Simulation summary

transition-state theory on rev-vdW-DF2//r2SCAN+rVV10 run on hydroxylated monoclinic HfO2(-111), with 2.3 terminal OH and 2.3 bridging OH per nm², reaction Ni(CO)4 → Ni(CO)3* + CO (neutral ligand's displacement), 1.31 nm² cell (remark: not checked against measurements) finished: log10 of the reaction rate per free site in s⁻¹ from the gas at 1 Torr and 100 °C = -6.1, log10 of the reaction rate per free site in s⁻¹ from the gas at 1 Torr and 200 °C = -4.6, log10 of the reaction rate per free site in s⁻¹ from the gas at 1 Torr and 300 °C = -3.6, log10 of the reaction rate per free site in s⁻¹ from the gas at 1 Torr and 400 °C = -2.9, log10 of the rate coefficient in s⁻¹ for crossing the barrier out of the adsorbed state at 100 °C = -0.4, log10 of the rate coefficient in s⁻¹ for crossing the barrier out of the adsorbed state at 200 °C = 2.5